DFT results

formula, symmetry, case, method, result
NbWMo2Se8, P-6m2, -1.5% uniaxial strain along [1-100], r²SCAN+rVV10, density of states within about 0.4 eV of the Fermi level 0.228 states/eV per atom
Au2In3Bi, "R3m, No. 160", -, PBEsol, formation energy -0.17 eV/atom